First-principles data

compound & symmetry & case & theory & theoretical band gap [eV] \\
\hline
orthorhombic Hg$_{2}$ZnO$_{3}$ (1 0 0) & Cmc2$_{1}$ & 5.3 Å film & DFT (r2SCAN) & 1.8 \\